compound & symmetry & system & method & remark & result \\
\hline
AgScSnO4 & I-4 & - & WC & - & theoretical band gap 1.22 eV \\
SrPbTe2 & R-3m & on the lattice of SrCaTe2 & B3LYP & - & theoretical direct gap E$_g$,dir 2.589 eV \\
monoclinic TiZn$_5$ & P2/m & - & PET-OMat-S (machine-learned potential) & - & highest Γ-point phonon frequency of the simulation cell 267.4 cm⁻¹ \\
tetragonal AsBaHZn & P4/nmm & - & HSE06 & - & electron effective mass m* 0.21 mₑ \\
monoclinic ClHPbSe & C2/m & (001) plane strained biaxially by +1.5% & MS0 & - & theoretical direct gap E$_g$,dir 2.101 eV \\
M'-type yttrium tantalate & - & (100) plane strained biaxially by -1% & PBEsol & - & lowest optical phonon frequency at Γ (imaginary shown as negative) 121.6 cm⁻¹; relative permittivity ε$_r$ (electronic contribution, averaged over directions) 4.722; isotropically averaged refractive index n(λ → ∞) 2.173 \\
monoclinic GaLaZn & C2/m & in the LaGaAl lattice & HSE06 & - & theoretical band gap 0.00 eV \\
orthorhombic NiSi$_3$TiZr & Amm2 & - & PBEsol & - & compression modulus 140 GPa \\
Li2AgAsS4 & I-42m & - & PBEsol & - & Debye temperature from elastic constants 249.0 K \\
monoclinic AsLiO$_5$Zr & C2/c & - & PBEsol & doubtful & hole effective mass (harmonic mean over directions) 0.737 mₑ \\
trigonal Cl$_2$SZn$_2$ & P-3m1 & - & r²SCAN+D3(BJ) & without LO-TO splitting & maximum zone-center phonon frequency (no LO-TO splitting) 299 cm⁻¹ \\
rhombohedral Cl$_3$InK & R3 & - & r2SCAN & without LO-TO splitting & maximum zone-center phonon frequency (no LO-TO splitting) 260 cm⁻¹ \\
monoclinic SeSn$_5$Te$_4$ & C2/m & - & PET-OMat-S (machine-learned potential) & - & Debye temperature from elastic constants 187.5 K \\
tetragonal Ag$_2$BeS$_4$Ti & I-42m & - & r²SCAN+D3(BJ) & - & ΔE$_f$ -0.87 eV per atom \\
cubic AgCu & Pm-3m & - & LAK & - & mean atomic volume 15.8 Å3/atom \\
perovskite lanthanum yttrium oxide & - & (001) plane strained biaxially by -1.2% & r2SCAN & - & lowest optical phonon frequency at Γ (imaginary shown as negative) 55.32 cm⁻¹; relative permittivity ε$_r$ (electronic contribution, averaged over directions) 4.261; isotropically averaged refractive index n(λ → ∞) 2.064 \\
tetragonal BaCuSn$_3$ & I4mm & (100) biaxial strain, ε$_∥$ = +1%, ε$_⊥$ = 0 & PBEsol & - & lowest optical phonon frequency at Γ (imaginary shown as negative) 64.19 cm⁻¹ \\
δ1-molybdenum mononitride & - & - & PET-OMat-S (machine-learned potential) & without LO-TO splitting & maximum zone-center phonon frequency (no LO-TO splitting) 426 cm⁻¹ \\
rhombohedral Au$_3$Mo & R-3m & in the MoPd$_3$ lattice & PBEsol & - & DOS within ~0.2 eV of E$_F$ 0.589 states/eV per atom; mean magnitude of the group velocity on the Fermi surface 5.725 10⁵ m/s \\
orthorhombic BaCdF$_6$Sr & Imm2 & - & PBEsol & - & lowest optical phonon frequency at Γ (imaginary shown as negative) 72.32 cm⁻¹; relative permittivity ε$_r$ (electronic contribution, averaged over directions) 2.531; isotropically averaged refractive index n(λ → ∞) 1.591 \\
monoclinic AsOsSe & P2$_1$/c & - & HSE06 & - & theoretical direct gap E$_g$,dir 2.023 eV \\
tetragonal CoMn$_2$Zn & P4mm & P = 10 GPa & HSE06 & - & DOS within ~0.2 eV of E$_F$ 0.269 states/eV per atom; DOS spin polarization near E$_F$ -3.95 %; max. atomic spin moment m$_s$ 4.287 μB \\
orthorhombic O$_8$Sn$_3$Zr & Pmmm & - & evGW@r²SCAN & - & theoretical band gap 3.95 eV \\
CaGaSi & Pmmm & - & HSE06 & - & DOS within ~0.2 eV of E$_F$ 0.289 states/eV per atom \\
orthorhombic Li$_2$NaRh$_3$Sn$_3$Zr$_3$ & Imm2 & P = 12 GPa & PBEsol & without LO-TO splitting & maximum zone-center phonon frequency (no LO-TO splitting) 433 cm⁻¹ \\
trigonal MoSe$_2$Te$_6$W$_3$ & P3m1 & -1.2% [1-100] uniaxial strain & rVV10 & without LO-TO splitting & maximum zone-center phonon frequency (no LO-TO splitting) 276 cm⁻¹ \\
monoclinic Ge$_2$S$_2$Se$_4$Zr & C2 & - & rVV10 & - & mean Ge-site bond distance (CN = 6) 2.607 Å \\
LaAgSeS & P3m1 & - & rMS-RPBEl & - & hole effective mass (harmonic mean over directions) 0.679 mₑ \\
TiNbTaC3 & Imm2 & - & SevenNet-l3i5 (machine-learned potential) & - & lowest optical phonon frequency at Γ (imaginary shown as negative) 112.9 cm⁻¹ \\
tetragonal Na$_2$Rb$_2$SeTe & P4mm & - & r²SCAN+D3(BJ) & - & electron effective mass m* 0.26 mₑ \\
rhombohedral BBr$_2$KMgO$_3$Zn & R3 & - & MS1 & - & mean atomic volume 23.3 Å3/atom \\
monoclinic Cs$_3$Cu$_2$P$_2$Rb & Pm & (100) plane strained biaxially by -3.6% & HSE06 & - & theoretical band gap 1.61 eV \\